DFT results

When gaseous CH2FI (name: fluoroiodomethane) is calculated with B2GP-PLYP-D3(BJ)//ωB97X-D3(BJ) (remark: not checked against measurements), the adiabatic electron affinity for forming the anion as weakly bound fragments is 1.00 eV.